| Crystal | Symmetry | Method | Result |
|---|---|---|---|
| Re3Cl13 | P1, #1 | r2SCAN+rVV10 | theoretical E_g (direct) 0.42 eV |
| NaSr3IrO6 | R-3c, #167 | r²SCAN | reaction energy for O2 evolution 4.37 eV per molecule; weight fraction released as O2 in the first step 5.6 % |